Simulation summary

Within r²SCAN, Cl substituting for Si at the coincidence interface of Si-terminated NiSi2(111) with Ta-terminated WC-type TaN(0001) (substituting on the most open Si site, one solute atom per 0.88 nm², matched at 7:12 surface cells, rotated by 10.9°, TaN strained by -1% and -1%) (remark: not checked against measurements; an idealized interface, with no sites tried inside the TaN) is found to have a solute segregation energy, referenced to a substitutional site in bulk NiSi2 (negative values favour segregation) of -0.66 eV.
Within r²SCAN, Al substituting for Ni at the coincidence interface of Si-terminated NiSi2(111) with O-terminated α-quartz SiO2(0001) (A = 0.88 nm² per solute, coincidence lattice of 7:4 surface meshes, azimuthal rotation 19.1°, SiO2 strained by 2.4% and 2.4%) (remark: not checked against measurements; an idealized interface, with no sites tried inside the SiO2; the partner has distorted) is found to have a solute binding energy at the most stable site relative to a substitutional site in bulk NiSi2, negative if bound of -1.64 eV.
Within RPBE, Al substituting for Si at the coincidence interface of Si-terminated NiSi2(111) with N-terminated TiN(111) (one solute atom per 0.88 nm², matched at 7:12 surface cells, rotated by 10.9°, TiN strained by -2.8% and -2.8%) (remark: not checked against measurements; an idealized interface, with no sites tried inside the TiN) is found to have a solute binding energy at the most stable site relative to a substitutional site in bulk NiSi2, negative if bound of -0.02 eV.